Calculated properties

With rVV10, we obtain for Br-site S in Br2 Cl2 Pt1 [P-1, #2] (1-in-14 replacement) a lattice constant a of 3.759 Å, a lattice constant b of 5.632 Å, a lattice constant c of 5.803 Å, a mean distance from the doped site to its 2 nearest neighbours of 2.348 Å and a change in volume per atom of -0.696 %.
With r2SCAN meta-GGA, we obtain for Hf2Ta3Nb3C8 [C2/m] a lattice constant a of 11.04 Å, a lattice constant b of 6.372 Å and a lattice constant c of 6.387 Å.
With r2SCAN meta-GGA, we obtain for C1 N1 Ti1 Zr1 [R3m, #160] a lattice constant a of 3.169 Å and a lattice constant c of 15.50 Å.
With r2SCAN meta-GGA, we obtain for ordered In0.5Al1.5BP3 [P3m1, #156] a lattice constant a of 3.679 Å and a lattice constant c of 18.70 Å.
Calculations on Ba-site La (site 3 of 3) in Ba3 O9 Y4 [R3, #146] (11.1% La substitution) with HSE06 hybrid DFT yield a lattice constant a of 6.062 Å, a lattice constant c of 25.48 Å, a mean distance from the doped site to its 3 nearest neighbours of 2.445 Å and a change in volume per atom of -0.328 %.
With r2SCAN meta-GGA, we obtain for Al3 Ni2 Ru3 Ti2 [P4mm, #99] a lattice constant a of 3.027 Å and a lattice constant c of 14.49 Å.
Calculations on Bi4 La16 Sb11 Si1 [I-42m, #121] with r2SCAN meta-GGA yield a lattice constant a of 9.291 Å and a lattice constant c of 26.27 Å.
Calculations on Ba3 Cl2 O5 W1 [P2_1/m, #11] with HSE06 hybrid DFT yield a lattice constant a of 5.824 Å, a lattice constant b of 11.52 Å and a lattice constant c of 7.532 Å.
Calculations on Pb-site Y in galena (PbS) (1-in-16 replacement) with DFT (PBEsol) yield a lattice constant a of 5.890 Å, a mean distance from the doped site to its 6 nearest neighbours of 2.779 Å and a change in volume per atom of -0.707 %.
Calculations on S-site Bi in ordered Cs1.5K0.5S [P-4m2, #115] (1-in-8 replacement) with HSE06 hybrid DFT yield a lattice constant a of 5.751 Å, a lattice constant c of 8.162 Å, a mean distance from the doped site to its 8 nearest neighbours of 3.743 Å and a change in volume per atom of 5.011 %.
Calculations on Mo2 Te8 V1 W1 [P-6m2, #187] with r2SCAN+rVV10 yield a lattice constant a of 3.556 Å and a lattice constant c of 28.27 Å.
With r2SCAN meta-GGA, we obtain for O-site F (next to 2 Ti) in ordered PbZr0.5Ti0.5O3 [Pmm2, #25] (16.7% F substitution) a lattice constant a of 4.236 Å, a lattice constant b of 8.170 Å, a lattice constant c of 4.081 Å and a change in volume per atom of 2.241 %.
Calculations on Cd3HgSe2Te2 [Amm2] with r2SCAN meta-GGA yield a lattice constant a of 4.503 Å, a lattice constant b of 9.003 Å and a lattice constant c of 12.66 Å.
Calculations on O6 Ru1 Te1 Tl1 [P312, #149] with DFT (PBEsol) yield a lattice constant a of 5.256 Å, a lattice constant c of 5.094 Å, a density of 7.208 g/cm³, a mean distance to the nearest neighbour of 2.020 Å and a shortest distance between two atoms of 1.961 Å.
With r2SCAN meta-GGA, we obtain for Sc4InC2S [P-6m2] a lattice constant a of 3.398 Å and a lattice constant c of 13.63 Å.
Calculations on W-site Nb (next to 6 S) in ordered W0.5Mo0.5S1.25Te0.75 [P3m1, #156] (1-in-6 replacement) with r2SCAN+rVV10 yield a lattice constant a of 3.320 Å, a lattice constant c of 25.94 Å, a mean distance from the doped site to its 6 nearest neighbours of 2.481 Å and a change in volume per atom of 0.417 %.